DFT results

formula & functional & reactant Bi-O distance to the leaving group [Å] & Wiberg-Mayer bond order to the leaving group (total) & relaxed stretching force constant of the bond being broken [N/m] & Σq_Bader over the atoms of the leaving ligand, reactant state [e] & unrelaxed electronic dissociation energy [kJ mol⁻¹] \\
\hline
gas-phase reaction BiMe2(OEt) → BiMe2 + OEt & PBE0-D3(BJ) & 2.078 & 0.73 & 254 & -0.61 & 268 \\